a single Au adatom on Pd(100) by DFT-PBEsol (remark: the same calculation in r2SCAN+rVV10 missed its lab check on metal adatoms) → adsorption energy from the free atom (negative if bound) -3.637 eV
ZB gallium monoarsenide, complex of a Sn dopant on a Ga site and a Mg dopant on a Ga site, ground-state structure at each charge state q by DFT-HSE06 → relaxation volume (charge 0) 17.8 Å³, slope of the formation energy with tensile biaxial strain in the (001) plane (charge 0, minimum over orientations) -93 meV/%, slope of the formation energy with tensile biaxial strain in the (001) plane (charge 0, maximum over orientations) -89 meV/%, slope of the formation energy with tensile strain under uniaxial stress along [110] (charge 0, minimum over orientations) -47 meV/%, slope of the formation energy with tensile strain under uniaxial stress along [110] (charge 0, maximum over orientations) -41 meV/%
aqueous cleavage of the Si-N bond of Si(OPO(OH)2)(OH)2-NHSiH3 (a cluster model of nitride in phosphoric acid) by HF with H3O⁺, reactants plus 3 explicit H2O, preformed etchant complex conc. 1 M, associative mechanism by r²SCAN-D4/SMD//B3LYP-D4 (remark: this method missed its lab check) → Gibbs energy of the reactant complex relative to the separated reactants (25 °C) -9.5 kJ/mol
alpha-quartz germanium(IV) oxide, Cr diffusing interstitially, path: the lowest for long-range travel along one line, charge +3 by DFT-HSE06 (remark: not checked against measurements) → migration barrier 0.57 eV
amorphous InGaO_x (In/Ga = 1/5), O atom (bonded to 1 In and 2 Ga at 1.84 to 2.10 Å), no defects, quench #5 by HSE06 on r²SCAN geometries (remark: such values missed their lab check; a learned potential made the glass) → quadrupole coupling C_Q of ¹⁷O 5.67 MHz
PCl3 on clean monoclinic HfO2(-111), coverage 0.76 per nm², reacted: split into PCl2 (on Hf and O) and Cl (on Hf), 1 P-Cl bond opened by ωB97M-V//r²SCAN+rVV10 (remark: not checked against measurements; other products may be lower) → reactive adsorption energy from the gas (negative if exothermic) -3.28 eV
Si(100)-(2×1), with one NH2 and one H on each dimer, and every NH2 on the same side of the row, band of the antisymmetric deformation of CH3 bonded to C (mixed with the antisymmetric deformation of CH3 bonded to N; scissor of CH2 bonded to C and N; 7 modes per cell) at the reacting site after the step N-H* + Hf(NEtMe)4 → N-Hf(NEtMe)3* + HNEtMe, 1.2 nm² cell by r²SCAN+rVV10 (remark: the product may have lower forms) → harmonic wavenumber of the band's lowest mode 1460 cm-1, harmonic wavenumber of the band's highest mode 1495 cm-1
O diffusion along the Σ11 (113)[1-10] symmetric tilt grain boundary in bcc Mo by DFT-r2SCAN (remark: this method missed its lab check) → migration barrier of the interstitial O (along [1-10]) 0.66 eV, migration barrier of the interstitial O (along [33-2]) 2.78 eV
TiSi2O6 glass, one He atom, lowest-energy site in one cell, centered 3.04 Å from the nearest atom of the pristine glass, shortest contact He–O 3.03 Å by rev-vdW-DF2 on r²SCAN+rVV10 geometries (remark: not checked against measurements; a learned potential made the glass) → solution energy (from the free gas, negative if bound) -0.04 eV
the gas-phase ligand exchange MoF5 + SiH2I2 → MoF4I + SiH2FI by transition-state theory with Eckart tunneling on PBE0-D3(BJ)//ωB97X-D3(BJ) (remark: not checked against measurements) → log10 of the rate constant in cm³ molecule⁻¹ s⁻¹ (100 °C, high-pressure limit) -17.6, log10 of the rate constant in cm³ molecule⁻¹ s⁻¹ (200 °C, high-pressure limit) -17.2, log10 of the rate constant in cm³ molecule⁻¹ s⁻¹ (300 °C, high-pressure limit) -16.8, log10 of the rate constant in cm³ molecule⁻¹ s⁻¹ (400 °C, high-pressure limit) -16.6
Cl-for-O substitution in amorphous Ga-Zn oxide with 1 Ga to every 5 Zn, site: O, original coordination: 4 Zn (1.82, 2.05, 2.12, 2.18 Å) by DD-PBE0 (remark: a learned potential made the glass; not checked against measurements; one site in one model; includes a lasting rearrangement of the glass) → reaction energy of filling the O vacancy (negative if favourable) (from ½Cl2, charge 0 when empty and +1 when filled, Fermi level at the conduction band minimum) -2.43 eV, reaction energy of filling the O vacancy (negative if favourable) (from ½Cl2, charge +2 when empty and +1 when filled, Fermi level at the conduction band minimum) -3.79 eV
cassiterite (tin(IV) oxide), N dopant on an O site, net spin moment: 2 μB for charge +3, 1 μB for charge +2 by r²SCAN + one-dimensional multiphonon theory with HSE06 coupling (remark: it has rearranged away from the named sites; one charge is never the lowest (negative U); one charge would lose its carrier to a band; from an extrapolated curve; other routes probably dominate; depends on where the coupling is taken; such values missed their lab check badly, and real capture can be far faster) → direct multiphonon capture cross-section at 300 K (electron capture at charge +3) 8.6e-15 cm²
gaseous InEt, name: ethylindium by G0W0@ωB97X-D3(BJ)//ωB97X-D3(BJ) (remark: not checked against measurements) → binding energy of occupied level 8 (counted from the highest, with levels of like energy grouped) 23.4 eV, binding energy of occupied level 9 (counted from the highest, with levels of like energy grouped) 23.9 eV, binding energy of occupied level 10 (counted from the highest, with levels of like energy grouped) 24.0 eV
ordered In0.125Al0.875N [Cm], Au dopant on an In site, ordered compound, μ_i set to the pure elements by rev-vdW-DF2 with HSE06 band edges (remark: not checked against measurements) → formation energy with Fermi level in mid gap 4.38 eV, most stable charge with Fermi level in mid gap -1 e
SiHCl2 on δ-Ni2Si(100) in the b < a < c setting, Ni-terminated, precovered with CH2CHCH2 (2.9 nm⁻²), supercell area of 1.05 nm² by optB88-vdW//rev-vdW-DF2 (remark: the same calculation in rev-vdW-DF2 missed its lab check on clean surfaces) → formation energy (against HCl(g), SiH4(g) and H2(g)) -2.76 eV, change in adsorption energy from the clean surface (positive if weaker) 0.48 eV
polar o-ZrO2 with 12.5% of the cations replaced by Sc and 3.12% of the O sites left vacant as compensation, film orientation (001), -2% biaxial strain, Zr28Sc4O62 simulation cell, one quasi-random structure by r²SCAN+rVV10 (remark: the polar phase is strongly distorted) → mean Born effective charge of Sc 3.96 e, mean Born effective charge of Zr 5.34 e, mean Born effective charge of O -2.67 e